Computed values

| Compound | Symmetry | Case | Theory | Remark | Result |
|---|---|---|---|---|---|
| Au7ZnIn2Sb2 | Fmmm | Cu substituting for Au (6-fold site), 1 in 14 | r2SCAN | - | substitution energy E_sub 0.57 eV |
| Ti4CO | I41md | - | HISS | - | DOS near EF (about ±0.4 eV) 0.329 states/eV per atom |
| Y2HfIr3 | P4/mmm | - | OFR2 | doubtful | DOS near EF (about ±0.4 eV) 0.446 states/eV per atom |
| monoclinic Ga4Pt2Y3 | #12 | (110) face, 7.9 Å thick | r2SCAN | - | E_vac − EF 3.86 eV |
| Cd3Zn2Te5 | Cm | (010) surface, 8.9 Å film | r²SCAN+rVV10 | - | valence band maximum below the vacuum level 5.54 eV |
| monoclinic Si2C3 | #8 | neutral vacant C site (site 2 of 6), 50-atom host supercell | HSE12 | doubtful | calculated largest eigenvalue gap in the neighborhood of the Fermi level 0.754 eV |
| rhombohedral Ti8SiC3 | #166 | - | HSE06 | - | DOS near EF (about ±0.4 eV) 0.428 states/eV per atom |
| TaGe2 | P3112 | neutral Ge vacancy, 27-atom cell, Ge-rich | PBEsol | - | formation energy 1.62 eV |